Calculated properties

r2SCAN gives MgCd<sub>2</sub>HgS<sub>4</sub> (Pm) (+1.2% uniaxial deformation along [001]) a static dielectric constant of 10.2.